compound, space group, case, functional, result
NiCu2Si, "P21/m, #11", -, DFT-r2SCAN, volume 11.2 Å³ per atom
minium (Pb3O4), -, -, "a calculation of effective masses (r2SCAN on HSE06's structure, without spin-orbit coupling)", holes' distance to the next band at their edge 0.00 eV
InScSe3, "Cmc21, #36", -, r2SCAN+rVV10, static permittivity that screens a point charge 12.7
GaCu3, "Fm-3m, #225", -, DFT-r2SCAN, net magnetic moment 0.00 μB per atom
(011) CaBaSiO4 surface, "Pnma, #62", -, DFT-r2SCAN, surface energy 0.79 J/m²
MoLaO4, "P21/c, #14", face: (0 1 0), r2SCAN+U, free energy of adsorbed OH -0.65 eV
Cd7Zn2OHSe2S6Cl, "Cmc21, #36", -, HSE06+D3, theoretical least direct gap 1.97 eV; theoretical band gap with spin-orbit coupling 1.91 eV; density 4.88 g/cm³; energy above competing phases 42 meV/atom
In2MoO6, P321, (01-11) surface, DFT-r2SCAN, surface energy 0.98 J/m²